DFT results

compound; space group; theory; E_exf (RPA) [meV/Å^2]
AlGeSe; R-3m; the RPA on parting layers (on PBEsol's orbitals, with r²SCAN+D4's spacing and relaxation); 12.7
BiGeTe3; No. 162; the RPA on parting layers (on PBEsol's orbitals, with r²SCAN+D4's spacing and relaxation); 16.5